First-principles data

| formula | case | functional | remark | interatomic distance between bonded F and N atoms [Å] | height h above the top non-H atom of the adsorbate-free slab [Å] |
|---|---|---|---|---|---|
| NH/TiN(111) (1 ML, bulk-continuation N sites) | F atom (in F2HN, which has no bond to the surface; bonded to N; one of 2 alike) of reacted NF3 (split into F2HN (with H from the slab, with no bond to the surface) and F (on Ti)), at a coverage of 1.08/nm² | r²SCAN+rVV10 | an idealized termination; other products may be lower | 1.42 | 2.7 |